Simulation summary

DFT-PBEsol gives Ga2AlN3 [P3m1] an atomic volume of 11 Å3/atom.

GFN1-xTB (tight binding) predicts that Si2GeSn [Pmm2] (+2.25% biaxial strain in the (001) plane) has an atomic volume of 25 Å3/atom.